First-principles data

Within DFT-r2SCAN, Pd₂Nb₄Ca [#2] is found to have a theoretical energy band gap of 0.00 eV.

blossite (copper divanadate) was studied in r²SCAN+U, where its density equals 4.03 g/cm^3 and its energy above the lowest-energy combination of other phases equals 7 meV per atom. Experiment gives Cu2V2O7 (Fdd2) a density of 3.969 g/cm³ (α, single crystal, measured density).

PdCrSe3 [P21/m] was studied in r²SCAN+rVV10, where its largest site-resolved magnetic moment equals 3.19 Bohr magnetons, its μ_0M equals 0.00 T, its unsigned degree of spin polarisation at E_F equals 0.00 % and its E(lowest non-FM order) − E(FM) equals -9 meV per magnetic atom.

MoSbS₄ [#1] was studied in r²SCAN+rVV10, where its formation energy equals -0.56 eV per atom.

ScTh₂Ca [#59] was studied in DFT-r2SCAN, where its magnetic moment per atom equals 0.00 μB/atom.

Within DFT-r2SCAN, AuCa₄Sb₃ [#12] is found to have a density of 4.89 g/cm^3 and a cohesive energy per atom of 3.49 eV per atom.

Al₂Sr₂SiO₇ [#4] was studied in DFT-r2SCAN, where its density equals 3.79 g/cm^3, its energy above the lowest-energy combination of other phases equals -22 meV per atom and its cohesive energy per atom equals 6.27 eV per atom.

LiSbBr₄ [#10] was studied in r²SCAN+rVV10, where its compression modulus equals 17 GPa.

Within DFT-r2SCAN, Mn2AlSn3Si3 [Cmmm] is found to have a formation energy of -0.08 eV per atom.

Within DFT-r2SCAN, V₂Ta₄Sr₇O₂₁ [#155] is found to have a density of 6.80 g/cm^3, an energy above the lowest-energy combination of other phases of 31 meV per atom, a cohesive energy per atom of 6.56 eV per atom and a N(E_F) of 0.07 per eV per atom.

TiSn2 [Fddd] was studied in DFT-r2SCAN, where its formation energy equals -0.21 eV per atom.

NbNa₂Se₃ [#193] (double counting: following, kelvin: 600) was studied in r²SCAN+DMFT at 600 K, paramagnetic, where its DMFT spectral gap in the paramagnetic state equals 0.0 eV, its largest persistent on-site moment along one axis in the paramagnetic DMFT solution equals 0.66 Bohr magnetons and its largest unscreened (instantaneous) local moment along one axis within DMFT equals 1.71 Bohr magnetons.

SnHg₂Cu₂Se₄Cl₂ [#1] (spin polarisation off) was studied in r²SCAN+rVV10, where its density equals 6.43 g/cm^3 and its cohesive energy per atom equals 2.81 eV per atom.

PdCoAs [#189] was studied in DFT-r2SCAN, where its magnetic moment per atom equals 0.00 μB/atom.

Within AFQMC on cohesion (with the RPA's size correction), WMgN₂ [#160] is found to have an AFQMC cohesive energy of 6.12 eV per atom and a ratio of the correlation contribution to the total cohesive energy of 57 %.

Mo₄W₃Nb₂ [#164] was studied in DFT-r2SCAN, where its logarithmic moment ω_log of the Eliashberg spectral function at the r2SCAN level equals 21.8 meV and its r2SCAN-calculated λ × mean-squared phonon energy equals 143 meV².